Calculated properties

hexagonal PtRu (P-6m2), at 4 GPa
functional: GGA-PBEsol
cell volume per atom: 14.0 Å^3/atom